| Compound | Space group | Case | Theory | Remark | Result |
|---|---|---|---|---|---|
| Mn substituting for Ru at the coincidence interface of RuAl(110) with O-terminated α-quartz SiO2(0001) | - | one solute atom per 1.26 nm², matched at 10:6 surface cells, rotated by 0°, SiO2 strained by 1.1% and -1% | r2SCAN | this method missed its lab check; an idealized interface, with no sites tried inside the SiO2; the partner has distorted; the host has moments that may be an artifact; the interface was relaxed in a higher electronic state; the conductor would break within itself first; the fracture surfaces are metastable; the bare oxygen-rich face may have a lower form | free-surface minus interface segregation energy per solute atom (Rice-Wang, negative = embrittling), with the solute on the RuAl fracture surface 0.63 eV; segregation-induced change in W$_{sep}$ per unit area (solute staying on the RuAl fracture surface) 0.08 J m-2 |
| amorphous SiO$_2$ with a surface fluorine density of 4.1 nm⁻² | - | surface Si atom (bonded to 4 O, and to N of the adsorbate; 1.2 Å below the adsorbate-free surface's top heavy atom) beside intact adsorbed Hf(NEtMe)4, adsorbate coverage of 0.69 per nm² | r2SCAN ΔSCF on r2SCAN+rVV10 geometries | its lab check passed, but had no case like this; one small patch, and a learned potential made the glass; the surface is metastable, as it has a lower form | Si 2p3/2 BE (vs. E$_{vac}$ of the adsorbate-free surface, one-point calibration to experiment) 109.04 eV; binding energy offset of the silicon 2p3/2 photoemission peak from the substrate's own peak -0.46 eV; Si 2p3/2 BE shift from the substrate line (initial-state part only) 0.07 eV; final-state (screening) contribution to the Si 2p3/2 binding energy shift from the substrate line -0.53 eV |
| ClF3 adsorbed on hydroxylated monoclinic HfO2(001), with 7.6 bridging OH per nm² | - | coverage 0.95 per nm², intact | HSE06-D3//r2SCAN+rVV10 | not checked against measurements; partly dissociated, with a bond stretched by over 18%; at best metastable, as a reacted form is lower in r2SCAN+rVV10 | adsorption energy E$_{ads}$ (negative = exothermic) -0.96 eV |
| a-ZrO$_2$ on a-SiO$_2$ | - | Zr atom (bonded to 6 O at 1.94 to 2.32 Å; 3.5 Å from the defect's centre; 1.3 Å into the amorphous ZrO2 from the interface) at interstitial H (charge +1; 4.6 Å into the amorphous ZrO2 from the interface) in a stack | r2SCAN ΔSCF on HSE06 geometries | atoms' shifts narrowly missed their lab check; one small model of the interface | Zr 3d BE shift (reference: mean peak position inside the amorphous ZrO$_2$, defect absent) 0.52 eV |
| HfSiO$_4$ | I4$_1$/amd | defect pair of a La atom occupying a Hf lattice site and the H interstitial, charge -1, spin 1/2, about C1 symmetry, nucleus: Si with 4 O at 1.62 to 1.64 Å, 1.87 Å from the atom with the most spin | DD-PBE0 on HSE06 geometries | this charge is never the stable one | site spin magnetisation (Voronoi-cell integration) 0.000 electrons |
| (0001) face of 4H-SiC with one OH bound to each top Si atom | - | reaction O-H* + Ti(NMe2)4 → O-Ti(NMe2)3* + HNMe2 (first ligand exchange), lateral cell area of 0.98 nm² | transition-state theory on HSE06-D3(BJ)//r2SCAN+rVV10 | r2SCAN+rVV10 missed its lab check on barriers; on the hexagonally stacked one of this polytype's two terraces | log k (base 10, s⁻¹) referenced to the adsorbed state, T = 100 °C 10.3; log k (base 10, s⁻¹) referenced to the adsorbed state, T = 200 °C 10.8; log k (base 10, s⁻¹) referenced to the adsorbed state, T = 300 °C 11.0; log k (base 10, s⁻¹) referenced to the adsorbed state, T = 400 °C 11.2 |
| Zn2SnO4 (P4122) with Ce on 6.25% of the Zn sites (1.5×10²¹ cm⁻³) | - | periodic array of neutral dopants, site beside 4 O, at the undoped r2SCAN lattice, site symmetry 2, no spin-orbit coupling | TASK on r2SCAN geometries | the same calculation in HSE06 missed its lab check | Fermi level with the valence band maximum set to zero 4.223 eV; upward shift of the absorption onset energy 1.329 eV; optical m* for n-type carriers 0.501 m0; bare free-carrier plasmon energy 2.06 eV |
| SnO2 | P42/mnm | rutile-type structure, in shear on (001) along [010], other stresses relaxed | r2SCAN | - | stored elastic energy under 21% shear deformation 158.8 meV atom⁻¹; stored elastic energy under 24.5% shear deformation 213.3 meV atom⁻¹; stored elastic energy under 28% shear deformation 274.8 meV atom⁻¹; stored elastic energy under 31.5% shear deformation 344.0 meV atom⁻¹; stored elastic energy under 35% shear deformation 431.9 meV atom⁻¹; stored elastic energy under 35.9% shear deformation 462.7 meV atom⁻¹ |